| Compound | Case | Functional | ¹⁴N quadrupole coupling constant e²qQ/h [MHz] | Atomic spin population (Voronoi partitioning) [electrons] |
|---|---|---|---|---|
| AlN (aluminium nitride) | substitutional O on the N site adjacent to substitutional C on the N site, charge +1, spin 1/2, about C1 symmetry, nucleus: N with 4 Al at 1.89 to 1.91 Å, 3.0 Å from the atom with the most spin | r²SCAN on HSE06 geometries | 0.42 | 0.069 |